{"formula": "monoclinic Cr2TiV2O10", "sg": "P21/m", "xc": "r2SCAN+U", "density [g/cm³]": 4.08, "energy above competing phases [meV/atom]": 18}
{"formula": "orthorhombic KNaTeS2", "sg": "Cmc21", "xc": "r2SCAN+rVV10", "density [g/cm³]": 3.20, "energy above competing phases [meV/atom]": 49, "cohesive energy [eV/atom]": 3.03}
{"formula": "orthorhombic germanium(II) sulfide", "sg": "Pnma", "xc": "r2SCAN", "density [g/cm³]": 3.93, "energy above competing phases [meV/atom]": 44, "cohesive energy [eV/atom]": 3.67, "experimental value": "density 4.24 g/cm³ (orthorhombic), cohesive energy 715 kJ/mol (heats of formation)"}
{"formula": "triclinic CoMoO3(SeO3)·H2O", "sg": "P-1", "xc": "r2SCAN+U", "density [g/cm³]": 4.26, "energy above competing phases [meV/atom]": -11}
{"formula": "CaHfAs2", "sg": "R-3m", "xc": "r2SCAN", "density [g/cm³]": 6.75, "energy above competing phases [meV/atom]": -135, "cohesive energy [eV/atom]": 4.92, "states at Fermi level [per eV per atom]": 0.11}
{"formula": "orthorhombic Sc3BiSb2", "sg": "Immm", "xc": "r2SCAN", "density [g/cm³]": 6.25, "energy above competing phases [meV/atom]": 7, "cohesive energy [eV/atom]": 4.27, "states at Fermi level [per eV per atom]": 0.15}
{"formula": "tetragonal Cu2AuTaTe4", "sg": "P-42m", "xc": "r2SCAN+rVV10", "density [g/cm³]": 7.81, "energy above competing phases [meV/atom]": -5, "cohesive energy [eV/atom]": 4.07}
{"formula": "rhombohedral Ta6Zn7", "sg": "R-3m", "xc": "r2SCAN", "density [g/cm³]": 12.92, "energy above competing phases [meV/atom]": -11, "cohesive energy [eV/atom]": 4.58, "states at Fermi level [per eV per atom]": 0.33}
{"formula": "orthorhombic LiAl3GeSb2", "sg": "Imm2", "xc": "r2SCAN", "density [g/cm³]": 3.93, "energy above competing phases [meV/atom]": 29, "cohesive energy [eV/atom]": 3.32}
{"formula": "orthorhombic Y3Ge7", "sg": "Cmmm", "xc": "r2SCAN", "density [g/cm³]": 6.23, "energy above competing phases [meV/atom]": 84, "cohesive energy [eV/atom]": 4.49, "states at Fermi level [per eV per atom]": 0.33}
{"formula": "orthorhombic WMoTe4", "sg": "Pmma", "xc": "r2SCAN", "density [g/cm³]": 8.09, "energy above competing phases [meV/atom]": 16, "cohesive energy [eV/atom]": 3.98}
{"formula": "tetragonal Nb3Se2", "sg": "I4/mmm", "xc": "vdW-DF-cx", "density [g/cm³]": 7.61, "energy above competing phases [meV/atom]": 33, "states at Fermi level [per eV per atom]": 0.40}
{"formula": "cubic ZnBe3Se4", "sg": "P-43m", "xc": "r2SCAN+rVV10", "density [g/cm³]": 4.61, "energy above competing phases [meV/atom]": 24, "cohesive energy [eV/atom]": 3.91}
{"formula": "tetragonal Ta9VO25", "sg": "I-4", "xc": "r2SCAN+U", "density [g/cm³]": 7.29, "energy above competing phases [meV/atom]": -12}
{"formula": "Ti3ON", "sg": "R-3", "xc": "r2SCAN", "density [g/cm³]": 5.18, "energy above competing phases [meV/atom]": 46, "cohesive energy [eV/atom]": 6.29, "states at Fermi level [per eV per atom]": 0.58}
{"formula": "orthorhombic MgZn3O4", "sg": "Pmn21", "xc": "r2SCAN", "density [g/cm³]": 5.00, "energy above competing phases [meV/atom]": 24, "cohesive energy [eV/atom]": 4.13}
{"formula": "monoclinic Cu3TiO4", "sg": "P2/m", "xc": "r2SCAN+U", "density [g/cm³]": 5.45, "energy above competing phases [meV/atom]": 40}
{"formula": "cubic Ba4Rh6O19", "sg": "I23", "xc": "r2SCAN", "density [g/cm³]": 5.96, "energy above competing phases [meV/atom]": 27, "cohesive energy [eV/atom]": 4.73, "states at Fermi level [per eV per atom]": 0.48}
{"formula": "tetragonal LiSm9Ir4O24", "sg": "I41", "xc": "r2SCAN", "density [g/cm³]": 8.36, "energy above competing phases [meV/atom]": 47}
{"formula": "Mg5Al7O16", "sg": "P2/m", "xc": "r2SCAN", "density [g/cm³]": 3.49, "energy above competing phases [meV/atom]": 56, "cohesive energy [eV/atom]": 5.94, "states at Fermi level [per eV per atom]": 0.22}
{"formula": "Li5Cr2V5O12", "sg": "P1", "xc": "r2SCAN+U", "density [g/cm³]": 4.55, "energy above competing phases [meV/atom]": 11}
{"formula": "monoclinic Ca4ZrN3", "sg": "P21/m", "xc": "r2SCAN", "density [g/cm³]": 3.15, "energy above competing phases [meV/atom]": 47, "cohesive energy [eV/atom]": 4.72, "states at Fermi level [per eV per atom]": 0.31}
{"formula": "trigonal LiCuMn5Te8", "sg": "P3m1", "xc": "r2SCAN", "density [g/cm³]": 5.85, "energy above competing phases [meV/atom]": 76, "cohesive energy [eV/atom]": 3.12, "states at Fermi level [per eV per atom]": 0.39}
{"formula": "monoclinic NaGeTaO5", "sg": "C2/c", "xc": "r2SCAN+rVV10", "density [g/cm³]": 5.86, "energy above competing phases [meV/atom]": 11, "cohesive energy [eV/atom]": 6.01}